First-principles data

Crystal	Space group	System	Theory	Remark	Result
antiferrodistortive strontium titanium trioxide	-	Re replacing Ti (ReTi), Q = +1, S = 1, ~C1	r²SCAN on HSE06 geometries	some of the distortion may be the host's own	total spin-up minus spin-down population of the O atoms 0.51 electrons; total spin-up minus spin-down population of the Re atoms 1.19 electrons; total spin-up minus spin-down population of the Sr atoms 0.02 electrons; total spin-up minus spin-down population of the Ti atoms 0.27 electrons
alpha-quartz silicon(IV) oxide	-	Sn replacing Si neighboring S replacing O (SnSi–SO), q = +1, S = 1/2, approximately C1 symmetry	hybrid DFT (HSE06)	-	total spin-up minus spin-down population of the O atoms 0.16 electrons; total spin-up minus spin-down population of the S atoms 0.85 electrons; total spin-up minus spin-down population of the Si atoms 0.00 electrons; total spin-up minus spin-down population of the Sn atoms -0.01 electrons
anatase titanium(IV) oxide	-	vanadium replacing Ti, q = +2, S = 1/2, approximately C1 symmetry	PBEsol on HSE06 geometries	a lower, rearranged state exists	total spin-up minus spin-down population of the O atoms 1.07 electrons; total spin-up minus spin-down population of the Ti atoms -0.05 electrons; total spin-up minus spin-down population of the V atoms -0.02 electrons
monoclinic zirconium(IV) oxide	-	Y replacing Zr (YZr), Q = +1, S = 1, ~C1	r²SCAN on HSE06 geometries	a lower, rearranged state exists	total spin-up minus spin-down population of the O atoms 2.08 electrons; total spin-up minus spin-down population of the Y atoms -0.01 electrons; total spin-up minus spin-down population of the Zr atoms -0.07 electrons
cubic yttrium sesquioxide	Ia-3	Si replacing Y (SiY), net charge +2, electron spin 1/2, host Y site with 6 bonds to O averaging 2.28 Å, symmetry close to C1	PBEsol on HSE06 geometries	-	total spin-up minus spin-down population of the O atoms 1.03 electrons; total spin-up minus spin-down population of the Si atoms 0.00 electrons; total spin-up minus spin-down population of the Y atoms -0.02 electrons
zircon-type ZrSiO4	-	oxygen divacancy (VO–VO), q = -1, S = 1/2, approximately C2 symmetry	PBEsol on HSE06 geometries	this charge is never the stable one	total spin-up minus spin-down population of the O atoms 0.23 electrons; total spin-up minus spin-down population of the Si atoms 0.06 electrons; total spin-up minus spin-down population of the Zr atoms 0.71 electrons